Cd4SO3 (Pm-3m, No. 221); DFT-PBEsol; bulk modulus: 120 GPa
IrAsI (P3m1); PBE+D3(BJ); bulk modulus: 64 GPa